Calculated properties

* orthorhombic VPd11 (Cmmm, #65), (0 1 0) facet, film thickness 5.8 Å: r²SCAN γ_surf 1.67 J/m²
* trigonal MgZn2F6 (P-31m, #162), (10-10) facet, film thickness 8.8 Å: r2SCAN+D4 theoretical minimum vertical band gap 5.425 eV
* monoclinic Hf2SnS5Se (Cm, #8), 2D sheet, number of layers: 1: r2SCAN+D3(BJ) theoretical electronic band gap 1.11 eV
* monoclinic Hf3C2 (C2/m, #12): SCAN+rVV10 average DOS within approximately ±0.4 eV of the Fermi level 0.445 states/eV per atom
* trigonal NiCu2 (P-3m1, #164), (10-10) facet, film thickness 10.8 Å: PBEsol γ_surf 2.20 J/m²
* monoclinic ordered In0.2Ga0.4Al0.4As (Cm, #8): r²SCAN formation energy per atom -0.14 eV/atom
* CdHgZnTe3 (P3m1), (11-20) surface, 6.7 Å film: HSE06@PBE ionization potential (IP) 5.59 eV
* cubic Ti2FeIr (Fm-3m, #225), (1 1 0) facet, film thickness 8.5 Å: r²SCAN (remark: doubtful) net spin moment 0.15 μB/atom
* orthorhombic V6CrOs4Ru (Imm2, #44): r2SCAN+rVV10 average DOS within approximately ±0.4 eV of the Fermi level 1.007 states/eV per atom, formation energy referenced to the Immm phases of V6CrRu5 and V6CrOs5 -6.004 meV/atom
* tetragonal CaScPt2Al (I-4m2, #119), neutral H(i), cell size N_atoms = 25: r²SCAN average DOS within approximately ±0.4 eV of the Fermi level 0.505 states/eV per atom
* tetragonal FeAgO4 (I4_1/a, #88): r²SCAN (remark: doubtful) c 11.85 angstrom
* monoclinic In5GaSe3S3 (Cm, #8): HSE06+D3 unit cell dimension a 20.30 angstrom, unit-cell edge length b 3.891 angstrom, c 8.698 angstrom, mass per unit volume 4.876 g/cm³, average nearest-neighbor distance 2.518 angstrom, β angle of the conventional unit cell 104.4 degrees
* Cs2IrF6 (Fm-3m), neutral Ir vacancy, 36-atom cell: HISS M_tot per cell 7 μB, largest on-site spin moment 1.181 μB
* trigonal Ta3Ti2Ru7 (P-3m1, #164): LDA average DOS within approximately ±0.4 eV of the Fermi level 1.125 states/eV per atom
* monoclinic La5Ir2Zn5 (C2/m, #12), (1 0 0) facet, film thickness 5.7 Å: HSE12s average DOS within approximately ±0.2 eV of the Fermi level 0.602 states/eV per atom
* chalcopyrite CuGaS2 (I-42d), Ge substituting for Ga, 1 in 8: AM05 (remark: doubtful: it includes the strain energy of another functional's geometry) ΔE_sub 1.80 eV
* BaSiSe3 (C2/m), In substituting for Si, 1 in 8: PET-MAD-S 1.6 (machine-learned potential) ΔE_sub 0.64 eV
* Ga6P2As3Sb (Cm), (010) surface, 6.0 Å film: HSE06 average nearest-neighbor distance 2.386 angstrom, slab thickness between the outermost nuclei 4.528 angstrom, minimum distance between any two atoms 2.303 angstrom
* Fe3Ga2, (10-11) surface slab, ~8 Å thick, outermost Fe replaced by Ru: PBEsol average nearest-neighbor distance 2.439 angstrom, out-of-plane distance between the outermost atoms 7.697 angstrom, substituent–host nearest-neighbor distance in the film 2.445 angstrom
* rhombohedral Hf2C (R-3m, #166), (11-20) facet, film thickness 6.5 Å: PBEsol γ_surf 2.99 J/m²
* cinnabar-type mercury selenide (P3_221, #154), Ge(Hg), 1/12 substitution: r2SCAN+rVV10 ΔE_sub 0.62 eV
* rhombohedral La3Ag2Al7 (R-3m, #166): HSE06 (remark: doubtful: it includes the strain energy of another functional's geometry) formation energy per atom -0.54 eV/atom
* Co4InS8 (F-43m), (001) surface, 4.8 Å film: rMS-RPBEl average DOS within approximately ±0.2 eV of the Fermi level 0.234 states/eV per atom, spin polarisation in the vicinity of the Fermi level -84.37 %, largest on-site spin moment 0.701 μB
* tetragonal WPt5Zn4 (P4/mmm, #123), (1 0 1) facet, film thickness 8.3 Å: HSE03 (remark: doubtful: it includes the strain energy of another functional's geometry) γ_surf 1.94 J/m²
* In3AlGa2P6 (Cm): LDA (remark: doubtful: it includes the strain energy of another functional's geometry) formation energy per atom -0.32 eV/atom
* Pb3Mn3P2TeO14 (P321), N substituting for P, 1 in 4: HSE06 (remark: not the ground state) theoretical largest spacing between adjacent energy levels near the Fermi level 3.780 eV, theoretical HOMO-LUMO energy gap ΔEHL 3.780 eV, M_tot per cell 30 μB, largest on-site spin moment 4.286 μB
* Pd8AuSn2 (Immm), (001) surface, 17.9 Å film: rev-vdW-DF2 work function Φ 5.02 eV
* monoclinic NaO2Br (P2_1/c, #14), (0 1 0) facet, film thickness 5.7 Å: WC (remark: doubtful: it includes the strain energy of another functional's geometry) γ_surf 0.19 J/m²
* orthorhombic BaMgS2 (Pnma, #62), (0 0 1) facet, film thickness 13.8 Å: r2SCAN+rVV10 (remark: doubtful: the cell's symmetry or starting geometry may have kept it from a lower structure) γ_surf 0.76 J/m²
* tetragonal Ca2RhPd3Ge4 (P-4m2, #115): vdW-DF3-opt1 bulk modulus B0 110 GPa
* monoclinic CoAlCl6 (C2, #5), 2D sheet, number of layers: 1: HISS EA 4.85 eV
* rhombohedral ordered Cs0.2Rb0.8I (R-3m, #166), (11-20) facet, film thickness 7.8 Å: HSE06 γ_surf 0.16 J/m²